DFT results

We ran hybrid DFT (HSE06) on the (11-20) surface of K6AsBi (P-6m2) (5.9 Å film) and found that its calculated band-gap energy is 0.4 eV.

We ran hybrid DFT (HSE06) on the InGa<sub>4</sub>PSb<sub>4</sub>(11-20) surface (R3m) (4.3 Å film) and found that its calculated band-gap energy is 1.7 eV.

We ran optB88-vdW on the Cs<sub>2</sub>PdHgCl<sub>6</sub>(100) surface (I4/mmm) (14.8 Å film) and found that its calculated band-gap energy is 1.2 eV.

When the (001) surface of Pb7Se6Te (C2/m) (9.6 Å film) is calculated with hybrid DFT (HSE06), the calculated band-gap energy is 1.4 eV.

When Ba<sub>2</sub>Cu<sub>3</sub>O<sub>5</sub> (Cmmm) is calculated with PBEsol+DMFT, the calculated band-gap energy is 0.0 eV.

When Sc6C2Bi3 (I4/mmm) is calculated with hybrid DFT (HSE06), the calculated band-gap energy is 0.0 eV.

When bulk B (phase not stated) is measured, the band gap is 1.55 eV (298 K). When the alpha-B(10-11) surface (12.0 Å film) is calculated with DFT-LDA, the calculated band-gap energy is 0.0 eV.

When Ca<sub>3</sub>PBr<sub>3</sub> (Pm-3m) is calculated with mBEEF, the calculated band-gap energy is 2.4 eV.